{"formula": "clean Si(001)-2x1 with its in-plane lattice constant changed by −1.5%", "case": "neutral Pb atom on Si's site, surface cell area 2.29 nm²", "xc": "r2SCAN+rVV10", "mean length of the Pb atom's bonds to the host (in the top atomic layer) [Å]": 2.76, "mean length of the Pb atom's bonds to the host (in the second atomic layer) [Å]": 2.71, "mean length of the Pb atom's bonds to the host (in the third atomic layer (between the dimer rows)) [Å]": 2.60, "mean length of the Pb atom's bonds to the host (in the third atomic layer (under a dimer row)) [Å]": 2.79, "mean length of the Pb atom's bonds to the host (in the fourth atomic layer (between the dimer rows)) [Å]": 2.59, "mean length of the Pb atom's bonds to the host (in the fourth atomic layer (under a dimer row)) [Å]": 2.57}